Within r2SCAN, a neutral aluminum vacancy (VAl) (4-fold site) in Mg2InAl3O8 [#12] (calculated in a cell of 28 atoms) is found to have a cell spin magnetic moment of 3.001 Bohr magnetons and a highest spin moment of any atom of 0.699 Bohr magnetons. SnGe4C [#119] was studied in rMS-RPBEl, where its density of electronic states g(E) within roughly 0.2 eV on either side of the Fermi level equals 0.194 states/eV per atom. Within PBEsol, a neutral manganese vacancy (VMn) (site 1 of 2) in Rb2Mn3Se4 [#72] (calculated in a cell of 36 atoms) (remark: not the ground state) is found to have a cell spin magnetic moment of 53 Bohr magnetons and a highest spin moment of any atom of 4.269 Bohr magnetons. A neutral nickel vacancy (VNi) (11-fold site) in Pd3Ni3Ag2Sn4 [#10] (calculated in a cell of 24 atoms) was studied in HISS, where its density of electronic states g(E) within roughly 0.4 eV on either side of the Fermi level equals 0.247 states/eV per atom. Within PBEsol, YMn2Ga4 [#139] is found to have a softest optical mode frequency at q = 0 (negative if unstable) of 98.39 cm⁻¹. Within HSE06, a (100)-oriented surface of Sr2Pd2Ga [#43] (5.1 Å slab) is found to have a density of electronic states g(E) within roughly 0.2 eV on either side of the Fermi level of 0.511 states/eV per atom. Within PBEsol, a neutral manganese-on-copper antisite (MnCu) in TlCuMnSe2 [#119] (relative to the pure elements, supercell of 25 atoms) (remark: not the ground state) is found to have a defect formation energy of 0.8 eV. Within LDA, In2PbGeTe2 [#8] (remark: doubtful: it includes the strain energy of another functional's geometry) is found to have an alloy formation enthalpy from the R-3m parent compounds InGeTe and InPbTe of -1.872 meV/atom.